Simulation summary

| formula | space group | system | method | remark | IP [eV] |
|---|---|---|---|---|---|
| monoclinic ScBi2S4Cl (010) | C2/m, no. 12 | 7.8 Å slab | vdW-DF-cx | - | 6.14 |
| trigonal SrAl2Ge2O8 (10-11) | P-3, no. 147 | 11.9 Å slab | hybrid DFT (HSE06) | - | 6.99 |
| orthorhombic AlBP2 (100) | Pmn21, no. 31 | 5.2 Å slab | SCAN+rVV10 | - | 5.73 |
| Sr4PbSe5 | I4/m | (100) surface, 4.9 Å film | DFT-PBEsol | - | 4.22 |
| orthorhombic Na4TlI5 (010) | Immm, no. 71 | 6.6 Å slab | PBEsol+D3 | - | 5.73 |
| rhombohedral BaSrSbI (11-20) | R3m, no. 160 | 9.8 Å slab | DFT-PBEsol | - | 3.55 |
| triclinic Y6NiBr10 (010) | P-1, no. 2 | 8.1 Å slab | MS-B86bl | - | 3.85 |
| MgZn4Se4Te | Imm2 | (010) surface, 8.2 Å film | r2SCAN+D3(BJ)-ATM | - | 5.71 |
| orthorhombic YWN3 (001) | Cmcm, no. 63 | 12.0 Å slab | r2SCAN+rVV10+SOC | - | 6.65 |
| rhombohedral MgBiO3 (11-20) | R-3, no. 148 | 11.1 Å slab | hybrid DFT (HSE06) | - | 6.61 |
| trigonal Hf2ZrSiC4 (11-20) | P3m1, no. 156 | 8.7 Å slab | HSE12s | - | 3.84 |
| MgCdHgTe3 | Cm | (010) surface, 4.6 Å film | hybrid DFT (HSE06) | - | 5.92 |
| SrPSe3 | P21/c | (100) surface, 11.5 Å film | DFT-PBEsol | - | 5.35 |
| wurtz-stannite Li2CdGeS4 (110) | - | 10.2 Å slab | HSEsol | - | 6.59 |
| orthorhombic YSc2N3 (100) | Pmmn, no. 59 | 6.5 Å slab | hybrid DFT (HSE06) | - | 3.58 |
| MgCd2Cl6 | - | neutral vacancy on the Cl sublattice (next to 3 Cd) in a sheet, periodic cell with 27 atoms | r2SCAN+D4 | doubtful | 5.59 |